{"formula": "InCa", "sg": "I4/mmm, #139", "xc": "PET-OMat-S (machine-learned potential)", "energy of formation [eV/atom]": -0.49}
{"formula": "MgZnO2", "sg": "P3m1", "xc": "r2SCAN", "remark": "doubtful: it includes the strain energy of another functional's geometry", "energy of formation [eV/atom]": -2.30}
{"formula": "SnGeTe2", "sg": "R3m", "xc": "r2SCAN", "remark": "doubtful: it includes the strain energy of another functional's geometry", "energy of formation [eV/atom]": -0.12}
{"formula": "ordered Ta0.4Nb0.6N", "sg": "Amm2, #38", "xc": "PET-MAD-S 1.6 (machine-learned potential)", "energy of formation [eV/atom]": -1.37}
{"formula": "CrV3Te6", "sg": "R-3, #148", "xc": "PET-OMat-S (machine-learned potential)", "energy of formation [eV/atom]": -0.30}
{"formula": "Y3SbP2", "sg": "Immm, #71", "xc": "r2SCAN+rVV10", "remark": "doubtful: it includes the strain energy of another functional's geometry", "energy of formation [eV/atom]": -1.67}
{"formula": "MgCa3Te8", "sg": "R-3, #148", "xc": "PBE", "remark": "doubtful: it includes the strain energy of another functional's geometry", "energy of formation [eV/atom]": -0.90}
{"formula": "Ni2CeSiGe", "sg": "I4mm, #107", "xc": "optB86b-vdW", "remark": "doubtful: it includes the strain energy of another functional's geometry", "energy of formation [eV/atom]": -0.73}
{"formula": "LuLa3O6", "sg": "Cm, #8", "xc": "r2SCAN", "energy of formation [eV/atom]": -3.68}
{"formula": "ordered GeSn1.5Si0.5N4", "sg": "Pm, #6", "xc": "SevenNet-l3i5+D3(BJ) (machine-learned potential)", "energy of formation [eV/atom]": -0.11}
{"formula": "Bi4SbAs3", "sg": "R3m", "xc": "PET-OMAD-S (machine-learned potential)", "energy of formation [eV/atom]": 0.00}
{"formula": "VPtNi", "sg": "Imm2", "xc": "PBE", "energy of formation [eV/atom]": -0.44}